Simulation summary

Formula	System	Theory	Electronic energy of the quintet relative to the septet [eV]
gaseous Cr(C6H6)	name: (benzene)chromium	B2GP-PLYP-D3(BJ)//ωB97X-D3(BJ)	0.61